DFT results

GaAl3AsSb3 (R3m), (11-20) surface, 4.3 Å film; DFT-PBE; E_vac − E_CBM: 3.68 eV
GeBi2Te4 (R-3m), sheet, 2 layers; rev-vdW-DF2; E_vac − E_CBM: 4.40 eV
Ga5PAs4 (R3m), (11-20) surface, 4.0 Å film; DFT (LDA); E_vac − E_CBM: 3.85 eV
Br1 Cr1 Li1 P1(11-20) surface (P3m1, trigonal), d_slab = 7.0 Å; DFT-r2SCAN; E_vac − E_CBM: 4.48 eV